We ran r²SCAN+rVV10 on rhombohedral WP2H in No. 166 and found that its density is 6.95 g/cm³, its energy above competing phases is 62 meV/atom and its cohesive energy is 4.71 eV/atom.
We ran r²SCAN+rVV10 on tetragonal LiLaBiSb in No. 129 and found that its density is 7.23 g/cm³, its energy above competing phases is -17 meV/atom, its cohesive energy is 3.81 eV/atom and its states at Fermi level is 0.25 per eV per atom.
We ran HSE06 hybrid DFT on spinel lithium molybdate and found that its calculated least direct gap is 5.49 eV.
We ran perturbation theory (r²SCAN) on tetragonal Be2GeO4 in No. 122 (temperature: 300, bands: hse06, carriers: electrons, doping: 19) and found that its electronic permittivity, as AMSET was given it is 3.2.